DFT results

| Formula | Symmetry | Case | Functional | Remark | Result |
|---|---|---|---|---|---|
| Ge(100)-2×1 with the dangling bond of every dimer atom saturated by one H | - | etch step (*Ge)2(*GeH)GeH + H2O(g) + H2O(g) → (*Ge)2(*GeH)Ge(OH) + H2(g) + H2O(g) (H2O replacing H, with a second H2O as the proton's relay), in-plane cell area of 1.28 nm² | HSE06-D3(BJ)//r2SCAN+rVV10 with a CCSD(T) cluster correction | not checked against measurements | simultaneous adsorption energy of both reactant molecules (below zero when bound) -0.59 eV; E(separated products) − E(separated reactants) 0.09 eV; reaction energy before product desorption (relative to isolated reactants) -0.44 eV; combined desorption energy of the two volatile products 0.53 eV |
| gas-phase dissociation ZnEt(NEtMe)⁺ → ZnEt⁺ + NEtMe | - | - | ωB97M-V//ωB97X-D3(BJ) | not checked against measurements | dissociation energy at 0 K 2.73 eV |
| S at the Σ7(321)[-111] symmetric tilt GB in bcc Mo | - | GB solute coverage = 1.08 atoms nm⁻² | PBEsol | the same calculation in r2SCAN missed its lab check | strongest-binding-site segregation energy, relative to the most stable site in bulk Mo (negative if bound) -2.17 eV |
| baddeleyite-type HfO2 | - | Hf interstitial (Hf_i), charge +4, atom: O with 4 Hf at 1.97 to 2.26 Å, 2.0 Å from the defect | r2SCAN | - | net Bader charge on O in the ground state -1.29 e; change in O Bader charge relative to the perfect crystal 0.00 e |
| amorphous In-Ga-Zn oxide (In:Ga:Zn = 2:1:1) | - | O atom (bonded to 2 In, 1 Ga and 1 Zn at 1.93 to 2.16 Å) (the lower in coupling of 2 such), defect-free, quenched sample 2 | HSE06 on r2SCAN geometries | such values missed their lab check; a learned potential made the glass | oxygen-17 quadrupolar coupling C_Q -2.47 MHz |
| m-ZrO2 | - | Co on the Zr site (Co_Zr), total magnetic moment 5 μB for q = 0 and 4 μB for q = -1 | DD-r2SCAN + one-dimensional multiphonon theory with HSE06 coupling | the host also self-traps holes; from an extrapolated curve; near or past the s-wave limit, so it only shows fast capture; such values missed their lab check badly, and real capture can be far faster | direct NMP hole capture cross section, 300 K, charge state -1 6.6e-13 cm² |
| tetragonal Mo2B | I4/mcm, tetragonal | cell and coordinates from the r²SCAN meta-GGA | HSE06 + Boltzmann transport with a constant mean free path | the same calculation in r2SCAN missed its lab check; the lattice has imaginary phonons at 295 K in one or more functionals | apparent carrier conc. n_Hall at 295 K (from magnitude of avg. R_H) 3.03 ×10²² cm⁻³; Hall mobility per nm of mean free path at 295 K 2.36 cm²/Vs |
| the gas-phase dissociative electron attachment e⁻ + ZrCl2(NMe2)2 → ZrCl(NMe2)2⁻ + Cl | - | - | r2SCAN-D4//ωB97X-D3(BJ) | not checked against measurements | 0 K thermochemical threshold energy 4.94 eV |
| zinc-blende SiGe | F-43m | Co on Si's site, an ordered alloy, in its lowest form at each charge | HSE06 | not checked against measurements | Fermi level above E_V at which the stable charge state changes between -1 and -2, for a hydrostatic volume change of -1.5% 0.607 eV; Fermi level above E_V at which the stable charge state changes between -1 and -2, for a hydrostatic volume change of +1.5% 0.583 eV; (-1/-2) transition level above the valence band maximum under -2% biaxial (001) in-plane strain, for the lowest-energy orientation 0.619 eV; (-1/-2) transition level above the valence band maximum under +2% biaxial (001) in-plane strain, for the lowest-energy orientation 0.533 eV; (-1/-2) charge transition level above the VBM at -1% strain under uniaxial stress along [110], most favorable defect orientation 0.596 eV; (-1/-2) charge transition level above the VBM at +1% strain under uniaxial stress along [110], most favorable defect orientation 0.581 eV |
| Ni(CH2CHCH2)2* dissociation to Ni(CH2CHCH2)(CH2CHCH)* + H* on the NiAl(110) surface exposing both Al and Ni | - | - | optB88-vdW//rev-vdW-DF2 | the same calculation in rev-vdW-DF2 missed its lab check | activation energy from the adsorbed reactant 0.77 eV; E_TS relative to the gas-phase reactant -0.22 eV |
| an extra Y atom in amorphous Si3N4 | - | charge +1, mean over cells' lowest sites | r2SCAN | a learned potential made the glass; the guest binds to a flaw of the glass in some cells | q_Bader(Y) 2.05 e; N↑ − N↓ 0 μ_B |
| carbon–iridium neutral-atom pair in isolation | - | lowest state found, referenced to the free atoms | scalar-relativistic r2SCAN | not checked against measurements; lacks spin-orbit coupling, which matters here | pair potential V(r) at r = 0.8 Å 122.7 eV; pair potential V(r) at r = 0.9 Å 67.04 eV; pair potential V(r) at r = 1 Å 35.09 eV; pair potential V(r) at r = 1.1 Å 16.41 eV; pair potential V(r) at r = 1.2 Å 5.381 eV; pair potential V(r) at r = 1.3 Å -1.039 eV |
| aqueous cleavage of the Hf-O bond of Hf(OH)3-OAl(OH)2(H2O) (a cluster model of doped or mixed HfO2) by water | - | hydrolysis pathway, in pure water, 3 extra water molecules treated explicitly | ωB97M-V/SMD//B3LYP-D4 | this method missed its lab check; the change with temperature is unreliable; the metal has fewer neighbors than in many solids, so may react far more easily than its film; the metal may hold too few waters; ωB97M-V's barriers on metals are below measured ones; forms with a further bridge, which can be much lower, were left out | Gibbs energy of activation at 80 °C taken as the largest increase from the reactants or any preceding minimum 66.2 kJ/mol; log₁₀(k_TST/s⁻¹) per bond (pure H₂O, 80 °C) 3.1; Gibbs energy of activation at 160 °C taken as the largest increase from the reactants or any preceding minimum 69.0 kJ/mol; log₁₀(k_TST/s⁻¹) per bond (pure H₂O, 160 °C) 4.6 |
| gas-phase electron-impact dissociative ionization TiF2(OH) + e⁻ → F⁺ + TiF(OH) + 2e⁻ | - | - | B2GP-PLYP-D3(BJ)//ωB97X-D3(BJ) | not checked against measurements | 0 K thermochemical threshold energy 23.69 eV |
| wurtzite AlN co-doped with Mg (16.7% of cation sites) and Ti (16.7% of cation sites) | - | (0001) film, -1% biaxial strain, one Al32Mg8Ti8N48 SQS | LDA | not checked against measurements | v_L along c at constant D 9.42 km s⁻¹ |
| amorphous SiO2 surface with OH at an areal density of 4.1 nm⁻² | - | O atom (in Cl2MoO; bonded to Mo) of the adsorbed product of the step O-H* + O-MoOCl3* → (O)2MoOCl2* + HCl (earlier: MoOCl4 binds at O-H and loses Cl as HCl), surface concentration Γ = 0.69 nm⁻² | HSE06 ΔSCF on r2SCAN+rVV10 geometries | its lab check passed, but had no case like this; one small patch, and a learned potential made the glass; the surface is metastable, as it has a lower form; the product may have lower forms | binding energy E_b of the oxygen 1s level with respect to the vacuum level of the surface without adsorbates (calibrated to one measured line) 538.30 eV; binding energy offset of the oxygen 1s photoemission peak from the substrate's own peak 0.13 eV |
| Mo(NH2)(OH)* → Mo(NH2)* + OH* on the Mo/N-terminated β-Mo2N(001) surface | - | - | RPBE//rev-vdW-DF2 | the program warned about an electronic state | activation energy from the adsorbed reactant 1.58 eV |
| Si | Fd-3m, cubic | C interstitial at the Lomer dislocation, Burgers vector 1/2⟨110⟩, line along ⟨110⟩, glide plane (001), core structure: 5/7 ring, one defect per 15.4 Å of line | HSE06 on r2SCAN geometries | the same calculation in r2SCAN missed its lab check; the crystal between the cell's cores is strongly sheared | defect–dislocation interaction energy, attraction counted as positive, Fermi energy 0.23 eV above the valence band edge 1.70 eV; defect–dislocation interaction energy, attraction counted as positive, Fermi energy 0.93 eV above the valence band edge 1.79 eV |
| α-Al2O3 (0001) (hydroxylated, bridging OH: 15.3 nm⁻²) | - | In atom (in C2H6In; bonded to 2 C, and to 2 O of the surface) of the adsorbed product of the step O-H* + InMe3 → O-InMe2* + CH4, surface concentration Γ = 0.73 nm⁻² | PBEsol ΔSCF on r2SCAN+rVV10 geometries | not checked against measurements; the product may have lower forms | In 3d5/2 binding energy shift relative to In bonded to 3 C in gas-phase trimethylindium -1.75 eV |
| a parallel bilayer of InSe in AbbA BccB stacking | - | at -2% biaxial strain, sites lettered from the bottom, anions in capitals | optB86b-vdW | not checked against measurements | Δφ (electrostatic potential in vacuum, above minus below) -15.5 mV; wavenumber of the rigid-layer shear mode 12.4 1/cm; layer-breathing phonon frequency with the layers treated as rigid 22.8 1/cm; difference in mean electrostatic potential at the atomic sites (upper layer minus lower) -14.9 mV |
| ZnO (wurtzite), Mg content 33.3% of cation sites | - | (0001) film, 0% biaxial strain, one Zn32Mg16O48 SQS | r2SCAN+rVV10 | - | effective coordination number around Zn 4.0; d_mean(Zn), bond length 1.971 angstrom; effective coordination number around Mg 4.0; d_mean(Mg), bond length 1.961 angstrom; effective coordination number around O 4.0; d_mean(O), bond length 1.968 angstrom |
| a-HfO2/a-Al2O3 stack | - | Hf atom (bonded to 6 O at 1.99 to 2.61 Å; 3.7 Å from the defect's centre; 0.6 Å into the amorphous HfO2 from the interface) at an O vacancy (charge +1; spin moment 1 μB; 4.1 Å into the amorphous HfO2 from the interface) in a stack | HSE06 ΔSCF | atoms' shifts narrowly missed their lab check; one small model of the interface; the mean of any spin-split line; includes a wider rearrangement of the stack; includes a move of the unpaired electrons, which photoemission may not show; the frozen core made Hf's shifts 21% too large in test molecules | ΔBE (Hf 4f, same atom, with defect minus without) -0.82 eV |
| L12 Al3Li(111) with 8.1 O atoms per nm², deposited at random and annealed | - | mean of 2 samples, 111 Å² surface cell | r2SCAN + Boltzmann transport | this method missed its lab check on pure metals | 1 - p (0 for a specular surface) 0.879; excess resistivity × film thickness per surface, thick-film limit 12.72 μΩ cm nm |
| wurtzite Al0.75Sc0.25N with Ca on 2.08% of the cation sites and Zr on 2.08% of the cation sites | - | stress-free, one quasi-random Al34Sc12ZrCaN48 cell | LDA | - | basal-plane static dielectric constant at fixed strain 9.70; static dielectric constant along c at fixed strain 13.08 |